Ba8PdPt2In (P2/m) was studied in r2SCAN, where its unscreened plasma energy of free electrons equals 1.72 eV, its least unscreened plasma energy over polarisations equals 1.50 eV, its lowest plasmon equals 5.97 eV, its plasmonic quality −ε1/ε2 at 633 nm equals 0.69, its sunlight absorbed by an opaque piece equals 49 % and its daylight through a 10 nm film equals 54 %.
Within r2SCAN, tetragonal SrPd2SiP (I4mm, no. 107) is found to have a field gradient Vzz (P) of 3.97 ×10²¹ V/m² and a field gradient's asymmetry (P) of 0.00.
Within r²SCAN+rVV10, AuGaTe (P21/c) is found to have an energy of formation of -0.24 eV/atom.
Within r²SCAN+rVV10, monoclinic RbEuPS4 (P2_1/m, no. 11) is found to have an energy above hull of 0.0 meV/atom, a cohesive energy of 4.09 eV/atom and a density of 3.64 g/cm³.